Computed values

Calculations on OsRuP<sub>4</sub> (P2/m, #10) with r²SCAN yield an orientationally averaged effective hole mass (harmonic average) of 0.376 m_0. Calculations on Cs5AuP2 (R-3m) with PET-OMAD-S (machine-learned potential) yield a G<sub>H</sub> of 7.43 GPa, a Young's modulus (Voigt–Reuss–Hill average) of 19.70 GPa, a single-crystal elastic constant C11 of 32.13 GPa, a single-crystal elastic constant C12 of 17.81 GPa, a single-crystal elastic constant C13 of 6.18 GPa and a single-crystal elastic constant C33 of 44.22 GPa. Calculations on Sr3PbBa2B2N6 (I4mm) with HSE yield a threshold energy for strong absorption (10 per micrometer) of 2.804 eV, a reflectance (589 nm) of 18.92 %, a refractive index at 589 nm of 2.526, an extinction coefficient at 589 nm of 0.171, a refractive index at 193 nm of 2.120 and an extinction coefficient at 193 nm of 1.212. Calculations on the (110) HfAlC<sub>2</sub> surface (P4/mmm, #123) (13.5 Å thick) with optB88-vdW yield a near-Fermi-level density of states (DOS, window half-width ≈ 0.2 eV) of 0.599 states/eV per atom. With DFT-LDA, we obtain for a Mo dopant on a Fe site (15-fold site) in Fe<sub>5</sub>Si<sub>3</sub> (P6<sub>3</sub>/mcm, #193) (1 in every 20 substituted) (remark: doubtful: the cells may differ in a second way, such as a distortion that only some of them made, so their differences needn't come from the stated change) a near-Fermi-level density of states (DOS, window half-width ≈ 0.4 eV) of 1.008 states/eV per atom, a near-E<sub>F</sub> spin polarization of -30.89 %, a total magnetic moment per cell of 26.8 μB and a highest spin moment of any atom of 2.315 μB. Calculations on W substituting for Ti (site 2 of 3) in Ti5Pd (Cmmm) (1 in 20) with r²SCAN yield an a-axis lattice constant of 4.424 angstrom, a lattice constant b of 13.75 angstrom, a length of lattice vector c of 3.235 angstrom, a mean distance between the dopant and its 14 nearest neighbours of 2.933 angstrom and a volumetric strain based on volume per atom of -0.363 %. Calculations on a neutral Ru monovacancy in RuIr<sub>2</sub>Co (I-4m2, #119) (supercell size: 32 atoms) with r²SCAN yield a near-Fermi-level density of states (DOS, window half-width ≈ 0.4 eV) of 1.021 states/eV per atom, a near-E<sub>F</sub> spin polarization of -7.89 %, a total magnetic moment per cell of 19.08 μB and a highest spin moment of any atom of 1.920 μB. With r²SCAN, we obtain for Fe<sub>3</sub>Co<sub>2</sub>PtNi<sub>6</sub> (Pmm2, #25) a near-Fermi-level density of states (DOS, window half-width ≈ 0.4 eV) of 0.545 states/eV per atom, a near-E<sub>F</sub> spin polarization of -48.65 % and a highest spin moment of any atom of 3.179 μB.